First-principles data

formula & symmetry & system & functional & computed bandgap [eV] \\
\hline
pyrite-type cadmium peroxide & - & -3.6% biaxial strain in the (110) plane, other dimensions held & HSE06 & 3.29 \\
GaAlCuAgTe$_4$ & #82 & - & PBE0 & 1.60 \\
AlB2N3 & Imm2 & at 4 GPa & PBEsol+D3 & 2.97 \\
PbSn$_2$Si & #122 & - & r2SCAN+SOC & 0.00 \\